Calculated properties

- a-InGaZnO<sub>4</sub> at a low density of 5.53 g/cm³, In atom (neighbours O at 2.03, 2.07, 2.17, 2.18 and 2.23 Å; nearest metal Ga at 2.94 Å; 2.26 Å from the defect) at an O vacancy (charge +1; the missing O was bonded to 3 In and 1 Ga; nearest metals Ga at 1.8 Å, In at 2.3 Å, In at 2.5 Å, In at 2.7 Å and Ga at 3.3 Å): DFT-r2SCAN (remark: not checked against measurements; a learned potential made the glass; this method's Ga and In couplings were 30 to 70% too small in two measured radicals; the isotropic part lacks core polarization; this form is never the stable one in HSE06) isotropic ¹¹⁵In HFCC -12.6 MHz, smallest-magnitude eigenvalue of the In-115 hyperfine matrix 2.6 MHz, second-strongest principal hyperfine coupling to the indium-115 nucleus -19.5 MHz, ¹¹⁵In hyperfine coupling tensor principal component (largest in magnitude) -21.0 MHz